{"formula": "Sn2 Y3 Zn9", "sg": "No. 71", "xc": "r2SCAN", "imaginary dielectric function ε2 (interband only) at 0.5 eV": 62, "imaginary dielectric function ε2 (interband only) at 0.75 eV": 47, "imaginary dielectric function ε2 (interband only) at 1 eV": 48, "imaginary dielectric function ε2 (interband only) at 1.25 eV": 35, "imaginary dielectric function ε2 (interband only) at 1.5 eV": 28, "imaginary dielectric function ε2 (interband only) at 2 eV": 20}
{"formula": "Y8C3Se4S", "sg": "R-3m", "xc": "r2SCAN", "imaginary dielectric function ε2 (interband only) at 3 eV": 3.8, "imaginary dielectric function ε2 (interband only) at 5 eV": 7.1}
{"formula": "Cu2AuAl2", "sg": "C2/m", "xc": "r2SCAN", "imaginary dielectric function ε2 (interband only) at 0.5 eV": 23, "imaginary dielectric function ε2 (interband only) at 0.75 eV": 43, "imaginary dielectric function ε2 (interband only) at 1 eV": 64, "imaginary dielectric function ε2 (interband only) at 1.25 eV": 40, "imaginary dielectric function ε2 (interband only) at 1.5 eV": 30, "imaginary dielectric function ε2 (interband only) at 2 eV": 19}
{"formula": "Mg4 Pt1 Rh1 Sn2", "sg": "No. 187", "xc": "r2SCAN", "imaginary dielectric function ε2 (interband only) at 0.5 eV": 28, "imaginary dielectric function ε2 (interband only) at 0.75 eV": 23, "imaginary dielectric function ε2 (interband only) at 1 eV": 15, "imaginary dielectric function ε2 (interband only) at 1.25 eV": 13, "imaginary dielectric function ε2 (interband only) at 1.5 eV": 15, "imaginary dielectric function ε2 (interband only) at 2 eV": 18}
{"formula": "Cd1 Ni4 Sc1", "sg": "No. 216", "xc": "r2SCAN", "imaginary dielectric function ε2 (interband only) at 0.5 eV": 85, "imaginary dielectric function ε2 (interband only) at 0.75 eV": 75, "imaginary dielectric function ε2 (interband only) at 1 eV": 42, "imaginary dielectric function ε2 (interband only) at 1.25 eV": 44, "imaginary dielectric function ε2 (interband only) at 1.5 eV": 36, "imaginary dielectric function ε2 (interband only) at 2 eV": 15}
{"formula": "Ga1 Sr2 Zn4", "sg": "No. 11", "xc": "r2SCAN", "imaginary dielectric function ε2 (interband only) at 3 eV": 11, "imaginary dielectric function ε2 (interband only) at 5 eV": 3.8}
{"formula": "inverse perovskite Pr3InN", "xc": "r2SCAN+rVV10", "imaginary dielectric function ε2 (interband only) at 3 eV": 11, "imaginary dielectric function ε2 (interband only) at 5 eV": 7.5}
{"formula": "Ba2 Ge1 Pd6 Sb1", "sg": "No. 12", "xc": "r2SCAN", "imaginary dielectric function ε2 (interband only) at 3 eV": 9.3, "imaginary dielectric function ε2 (interband only) at 5 eV": 4.5}
{"formula": "Al2 Ga1 Nb1", "sg": "No. 119", "xc": "r2SCAN", "imaginary dielectric function ε2 (interband only) at 0.5 eV": 11, "imaginary dielectric function ε2 (interband only) at 0.75 eV": 11, "imaginary dielectric function ε2 (interband only) at 1 eV": 11, "imaginary dielectric function ε2 (interband only) at 1.25 eV": 12, "imaginary dielectric function ε2 (interband only) at 1.5 eV": 15, "imaginary dielectric function ε2 (interband only) at 2 eV": 25}
{"formula": "Zr3Ir2PdAl3", "sg": "P-62m", "xc": "r2SCAN", "imaginary dielectric function ε2 (interband only) at 3 eV": 14, "imaginary dielectric function ε2 (interband only) at 5 eV": 11}
{"formula": "AA-stacked graphite (C)", "xc": "r2SCAN+rVV10", "imaginary dielectric function ε2 (interband only) at 3 eV": 4.9, "imaginary dielectric function ε2 (interband only) at 5 eV": 3.3}
{"formula": "Pd2CuAg", "sg": "P4/mmm", "xc": "r2SCAN", "imaginary dielectric function ε2 (interband only) at 0.5 eV": 19, "imaginary dielectric function ε2 (interband only) at 0.75 eV": 21, "imaginary dielectric function ε2 (interband only) at 1 eV": 22, "imaginary dielectric function ε2 (interband only) at 1.25 eV": 21, "imaginary dielectric function ε2 (interband only) at 1.5 eV": 21, "imaginary dielectric function ε2 (interband only) at 2 eV": 14}
{"formula": "Er4Co3Ga16", "sg": "P4/mmm", "xc": "r2SCAN", "imaginary dielectric function ε2 (interband only) at 3 eV": 24, "imaginary dielectric function ε2 (interband only) at 5 eV": 8.6}
{"formula": "Ag8 Ga2 In1", "sg": "No. 12", "xc": "r2SCAN", "imaginary dielectric function ε2 (interband only) at 3 eV": 7.1, "imaginary dielectric function ε2 (interband only) at 5 eV": 3.5}
{"formula": "Pd2AlSn", "sg": "P4/mmm", "xc": "r2SCAN", "imaginary dielectric function ε2 (interband only) at 0.5 eV": 42, "imaginary dielectric function ε2 (interband only) at 0.75 eV": 32, "imaginary dielectric function ε2 (interband only) at 1 eV": 34, "imaginary dielectric function ε2 (interband only) at 1.25 eV": 26, "imaginary dielectric function ε2 (interband only) at 1.5 eV": 26, "imaginary dielectric function ε2 (interband only) at 2 eV": 20}
{"formula": "Al2 Au4 Sn1", "sg": "No. 166", "xc": "r2SCAN", "imaginary dielectric function ε2 (interband only) at 3 eV": 7.0, "imaginary dielectric function ε2 (interband only) at 5 eV": 3.4}